With r2SCAN+D3(BJ), we obtain for C₂₄H₁₆N₂ in No. 14 a formation energy of 0.0 eV/atom.